Simulation summary

compound & space group & system & functional & result \\
\hline
GeSbAsSe$_5$ & Pna2$_1$ & - & r2SCAN+rVV10 & net spin moment 0.00 μB/atom \\
RuNbO$_4$ & I4$_1$md & bands: r2scan, kelvin: 600 & r2SCAN+DMFT on the frontier bands at 600 K & instantaneous on-site magnetic moment along a single axis from dynamical mean-field theory applied to the frontier bands 1 Bohr magnetons \\
Ti6Fe7Zn5 & P63/mmc & - & DFT-r2SCAN & site magnetic moment (max.) 2.66 Bohr magnetons; μ$_{0M}$ 0.41 T; magnitude of the spin polarization at the Fermi level 8 % \\
MgBe$_3$TiB$_3$P$_3$O$_{18}$ & P-6c2 & - & r2SCAN, quasi-harmonic to first order & thermal expansion coefficient along the c axis at 300 K calculated with r2SCAN 0.0 ppm/°C \\